molybdenum disilicide (I4/mmm), random distribution of P on the Si sublattice, c = 3.2/100 per lattice site, or 5% relative to Si sites only, static ions, directional average; PBEsol + Kubo-Greenwood (remark: not checked against measurements; over 15% unsure, as the sampled cells differ; the extrapolation to zero broadening is over 20% unsure; the cells have too few levels near the Fermi level for a sure extrapolation; unreliable and perhaps mostly an artifact, as the method gives even the perfect crystal a sizable resistivity; the host has few or slow carriers, so it may be off severalfold); ρ_res 12.2 μΩ·cm; specific residual resistivity of the defects ρ_0/c 3.8 μΩ cm per % of sites